formula, space group, theory, remark, net magnetization [μB per atom]
V2P2O7, "C2/m, #12", r2SCAN, -, 0.00
BeNaAs, "P6_3/mmc, #194", HSE06, -, 0.00
ZnMnLa, "P4/nmm, #129", r2SCAN, the magnetic order is undecided, 1.32
CoCsO2, "I-42d, #122", HSE06, -, 0.00
SrB4O7, Pmn21, r2SCAN, -, 0.00
PbPt2Lu2, "P4/mbm, #127", PBE, -, 0.00
UWB4, Cmmm, r2SCAN, -, 0.00
SnMnNa2Se4, "I-4, #82", r2SCAN, -, 0.00
P4S5I2, "P1, #1", r2SCAN, -, 0.00
La2CdSe4, I-42d, r2SCAN+rVV10, -, 0.00
AlPO4, P-1, r2SCAN+rVV10, -, 0.00
ordered NaCuSe0.75S0.25, "P-6m2, #187", r2SCAN, -, 0.00
(C4H4N2)(C2Br4), "P-1, #2", r2SCAN+rVV10, -, 0.00
Be2CsH3Cl2, "P321, #150", r2SCAN+rVV10, -, 0.00
MnRb2As2, "Ibam, #72", r2SCAN, the magnetic order is undecided, 0.60
silver sulfide (Ag2S), "Cmcm, #63", HSEsol, -, 0.00
LaNd3Ge2S2, I4/mmm, r2SCAN+rVV10, 4f moments left out, 0.00
LaMo6S8, R-3, PBE, -, 0.00
BaAgPdRuO5, Pmmm, r2SCAN, -, 0.00
InPd2Zr2, "P4_2/mnm, #136", r2SCAN, -, 0.00
Mg2DyNd, "P4/mmm, #123", r2SCAN, 4f moments left out, 0.00
W5Ge2B, "I4/mcm, #140", r2SCAN, -, 0.00
Ag3RbSe2, "P-3m1, #164", HSEsol, -, 0.00
BeCN2, "I-4m2, #119", PBE, -, 0.00
alpha-lead dioxide, -, PBE, -, 0.00
ordered CoTe0.5Se1.5, "Pc, #7", r2SCAN, -, 0.33
lithium iron(III) oxide (LiFeO2), "P6_222, #180", r2SCAN+U, -, 0.00
CuAlSi2N4, I-4, r2SCANh, -, 0.00
Hf6Rh4Au3Sn7, R3, r2SCAN, -, 0.00
Si7O23B6, "P1, #1", r2SCAN, -, 0.00
YRb3P2, "Ibam, #72", r2SCAN, -, 0.00
Ge2SiO6, "C2, #5", r2SCAN+rVV10, -, 0.00